Computed values

r2SCAN+rVV10 gives a surface Ir atom (bonded to 9 Ir, and to C of the adsorbate; 1.1 Å below the adsorbate-free surface's top heavy atom; one of 2 alike) beside intact adsorbed MgCp2 on O-covered Ir(111) (0.25 ML, fcc sites, 2×2) (at a coverage of 0.98/nm²) (remark: partly dissociated, with a bond stretched by over 18%) a shortest bond length Ir-Ir of 2.71 Å, a longest bond length Ir-Ir of 2.81 Å and a bond length Ir-C (to the adsorbate) of 2.30 Å.